Simulation summary

ωB97X-D3(BJ) gives the transition state of the gas-phase protolysis SiHCl3 + (CH3)3CNH2 → SiCl3NHC(CH3)3 + H2 (singlet path) a d(Si–H) of the breaking bond of 1.79 angstrom, an order of the breaking silicon-hydrogen bond from Mayer analysis of 0.50, a d(H–N) of the breaking bond of 1.30 angstrom, an order of the breaking hydrogen-nitrogen bond from Mayer analysis of 0.36, a length of the developing silicon–nitrogen bond of 1.83 angstrom and a MBO of the forming Si–N bond of 0.87.
HSE06 gives tungsten at the hafnium position (W_{Hf}) in monoclinic HfO₂ in P2₁/c, no. 14 (in its lowest form at each charge) (remark: not checked against measurements) a relaxation volume in charge state +2 with the Fermi level at the valence band maximum of -4.7 Å^3, a relaxation volume ΔV_rel of the +2 charge state, Fermi energy at the conduction band edge of -4.6 Å^3, a formation energy shift per percent of tensile biaxial (001) strain, q = +2, at E_F = E_V of 161 meV/% and a formation energy change per unit tensile strain under [100] uniaxial stress, q = +2, E_F at the valence band maximum of 103 meV/%.
binary-encounter-Bethe (BEB) theory on Hartree-Fock orbitals with an ωB97M-V threshold gives gaseous YH(NHMe)2 (name: hydridobis(methylamido)yttrium) (remark: not checked against measurements; Hartree-Fock's electronic state may differ from DFT's) a σ_ion (total, electron impact, 70 eV) of 15.8 Å², a σ_ion (total, electron impact, 100 eV) of 15.3 Å², a σ_ion (total, electron impact, 200 eV) of 12.0 Å², a σ_ion (total, electron impact, 500 eV) of 7.03 Å² and a σ_ion (total, electron impact, 1000 eV) of 4.25 Å².
rev-vdW-DF2 gives the transition state for inward diffusion of C at RhAl(110) with mixed Al/Rh termination (1.3 C atoms/nm², between its most stable site on the surface and that up to 2.15 Å deep) a vertical offset of C above the highest atoms of the clean substrate of -0.12 angstrom, a C–Rh NN distance of 1.94 angstrom, a C–Al NN distance of 1.94 angstrom and a QTAIM charge of C of -1.04 e.
PBEsol on HSE06 geometries predicts that gold at the silicon position (Au_{Si}) in beta-Si₃N₄ (charge -2, spin 1/2, about C1 symmetry, nucleus: Si with 4 N at 1.65 to 1.75 Å, 3.17 Å from the atom with the most spin) (remark: the isotropic part lacks core polarization) has an A_iso(²⁹Si) of 2.62 MHz and a b(²⁹Si) (A∥ = a + 2b) of -0.73 MHz.
rev-vdW-DF2 gives the reaction (EtCp)* → cyclo[C(CHCH3)CHCHCHCH]* + H* on Ni/Si-terminated NiSi(111) (remark: not checked against measurements) a surface reaction energy ΔE, each adsorbate in its own cell of 0.12 eV.
scalar-relativistic r2SCAN predicts that a two-atom system of uncharged He and Y in free space (lowest electronic state found, positive if the Y end is positive) has a dipole moment at a separation of 3.5 Å of -0.40 D.
rev-vdW-DF2 gives an ordered monolayer of the carboxylic acid C9H18O2 (R-COOH → RCOO* + ½ H2, R = octyl) on bare Co(0001) (4.76 molecules per nm², 1 per cell) (remark: this kind of calculation missed its lab check; such tilts were far too large) a θ_tilt of the chains (vs surface normal) of 35 degrees.